Simulation summary

r²SCAN predicts that BaZn$_{4}$O$_{5}$ [P2$_{1}$] has a formation energy of -1.86 eV per atom. r2SCAN+rVV10 predicts that Ta$_{3}$Sb$_{4}$ [I4/mmm] has a calculated energy band gap of 0.00 eV. r2SCANh predicts that ZrSeS [P3m1] has a net magnetization of 0.00 μB per atom. r²SCAN predicts that CrRhSn2 [P-3m1] has a volumetric mass density of 7.92 g/cm^3, an energy above the convex hull of competing phases of 147 meV per atom, a cohesive energy per atom of 4.02 eV per atom and an electronic density of states at the Fermi level N(E$_{F}$) of 0.46 per eV per atom. r2SCAN+rVV10 predicts that Ti$_{2}$VSiP$_{5}$ [Pnma] has a formation energy of -0.81 eV per atom. r2SCAN+rVV10 gives Be$_{4}$SnS$_{4}$ [P-3m1] an atomic volume of 18.7 Å³/atom. HSE06 predicts that KBa$_{2}$Be$_{2}$(BC$_{4}$O$_{12}$)(CO$_{3}$)$_{2}$ [I-42d] has a calculated energy band gap of 6.68 eV. r²SCAN predicts that WFe$_{2}$Be [Fm-3m] has a calculated energy band gap of 0.00 eV. r²SCAN gives Au$_{7}$Sn$_{2}$C [P-1] a formation energy of -0.01 eV per atom. r2SCAN+rVV10 gives the (230) surface of Li2CdSnTe4 [Pmn21] a surface energy per unit area of 0.31 J m-2. PBEsol+DMFT at 600 K with a fixed double counting, paramagnetic predicts that CoNi$_{4}$Rh$_{6}$Be$_{4}$Al [P4/mmm] (double counting: fixed, kelvin: 600) has a DMFT gap in the paramagnetic phase of 0.0 eV, a mass enhancement m*/m from DFT+DMFT of 2.40, an electronic specific heat coefficient γ per formula unit from dynamical mean-field theory of 124.9 mJ/(mol K²), a largest long-lived local moment along one axis in paramagnetic DMFT of 1.38 μ_B and a maximum instantaneous local moment along a single axis (DMFT) of 1.78 μ_B. HSE06 gives B$_{2}$O$_{2}$S [R32] a calculated energy band gap of 4.82 eV.